Computed values

## trigonal AlInSb2 (P3m1)
r²SCAN results
volume: 32.3 Å³ per atom

## Ga7P5As2 (R3m)
r²SCAN results
static dielectric constant: 11.9

## monoclinic Al4N3P (Cm)
r²SCAN results
hole mass (harmonic mean over directions): 0.401 m_e
shear modulus (Hill average): 89.64 GPa
Young's modulus (Hill average): 226.3 GPa
Poisson's ratio (Hill average): 0.262
Vickers hardness (empirical estimate): 13.54 GPa

## hexagonal SrSiTeO6 (P-6c2)
r2SCAN+D3(BJ)-ATM results
remark: without LO-TO splitting
highest zone-center phonon frequency: 827 cm⁻¹